Simulation summary

Ti4Co5Ag (P4/mmm), (110) surface, 4.2 Å film by DFT-PBEsol → mean density of states in a window of roughly ±0.2 eV centred on EF 0.993 states/eV per atom
Nb₅Cu(110) slab (P4/mmm), 7.0 Å film by DFT-HSE06 → computed VBM–CBM gap 0.00 eV
La3Pt3Ge (P-1), Zn substituting for Ge, 1 in 4 by MS0 (remark: doubtful: it includes the strain energy of another functional's geometry) → substitution energy 0.62 eV
SrAu₄In (F4̄3m) by BEEF-vdW → reflectance at 589 nm 63.77 %, refractive index at a wavelength of 589 nm 1.832, extinction coefficient κ (λ = 589 nm) 3.494, refractive index at a wavelength of 193 nm 1.382, extinction coefficient κ (λ = 193 nm) 1.543
IrAlF₆ (R3̄) by DFT-PBEsol → minimum optical phonon frequency ω_min at the Γ point (imaginary modes negative) 156.0 cm-1
IrCo₈(001) slab (I4/mmm), 3.5 Å film by DFT-HSE06 → computed VBM–CBM gap 0.00 eV
ZnN₆ (C2) by PET-OMat-S (machine-learned potential) → formation energy 0.29 eV atom⁻¹ [lab value: ZnN6 (phase not stated): formation enthalpy 52 kcal/mol (298.15 K)]
Na₄TlI₅(010) slab (Immm), 13.2 Å film by DFT-HSE06 → computed direct band gap 4.226 eV
Sr₂Ag₂Ga (C2/c) by optB88-vdW (remark: doubtful: it includes the strain energy of another functional's geometry) → formation energy -0.43 eV atom⁻¹
Ga₃PSb₂ (P3m1), neutral missing phosphorus atom, 24-atom cell by DFT-PBEsol → mean density of states in a window of roughly ±0.4 eV centred on EF 0.285 states/eV per atom
Hf₂TiTe₆, neutral missing tellurium atom (next to 3 Hf) in a sheet, 27-atom cell by r2SCAN+SOC → mean density of states in a window of roughly ±0.4 eV centred on EF 0.503 states/eV per atom
Cd₄ZnSeTe₄ (I4̄m2), neutral cadmium-on-tellurium antisite (next to 2 Cd and 2 Zn), 30-atom cell, from the pure elements by DFT-HSE06 → ΔEf 3.54 eV
lutetium tantalate (P2/c), phosphorus atom occupying an oxygen lattice site (4-fold site), 1 in 16 by DFT-HSE06 → unit-cell edge length a 5.044 Å, unit-cell edge length b 5.969 Å, c lattice constant 5.402 Å, average distance from the impurity site to its closest neighbour 2.456 Å, lattice volume change on a per-atom basis 8.253 %
FePt5 (C2/m) by PBEsol+DMFT → maximum PM-phase persistent d-shell moment 2.869 Bohr magnetons, max. d-shell μ_inst 3.007 Bohr magnetons
HfCoNiSi₃ (R3m), platinum atom occupying a nickel lattice site, 1 in 4 by DFT-r2SCAN (remark: doubtful: the average over energy may be far from the value at the Fermi level itself, and can even change the other way) → mean density of states in a window of roughly ±0.4 eV centred on EF 0.310 states/eV per atom
TaPd₂, (001) thin film, about 12 Å thick by DFT-HSE06 → computed VBM–CBM gap 0.00 eV
Hf₈Ni₄AsP₃ (Cm) by MACE-MPA-0 (machine-learned potential) → formation energy -0.94 eV atom⁻¹
tungsten(VI) oxide (Pbcm), sulfur atom occupying an oxygen lattice site (site 1 of 3), 1 in 24 by DFT-HSE06 → computed width of the largest electronic gap close to EF 1.720 eV, computed gap between the highest occupied and lowest unoccupied levels 1.720 eV [lab value: undoped WO3 (phase not stated): band gap 2.8 eV (indirect, approximate)]
ZrPtSi(101̄0) slab (P6₃mc), 7.3 Å film by DFT-HSE06 → mean density of states in a window of roughly ±0.2 eV centred on EF 0.480 states/eV per atom
Ti₃Ag(100) slab (P4/nmm), 5.7 Å film by DFT-r2SCAN (remark: doubtful: the cells may differ in a second way, such as a distortion that only some of them made, so their differences needn't come from the stated change) → mean density of states in a window of roughly ±0.2 eV centred on EF 1.050 states/eV per atom
Nb2MoGe2 (P4/mbm) by DFT-r2SCAN → bulk modulus 197 GPa
silica (P6₃22), sodium atom occupying a silicon lattice site, 1 in 12 by DFT-r2SCAN (remark: doubtful: the cell's symmetry or starting geometry may have kept it from a lower structure) → substitution energy 11.74 eV
Ta₄VN₅ (P6̄m2) by mTASK → mean density of states in a window of roughly ±0.4 eV centred on EF 0.060 states/eV per atom
TaNbC (P3m1) by MS-B86bl → mean density of states in a window of roughly ±0.2 eV centred on EF 0.269 states/eV per atom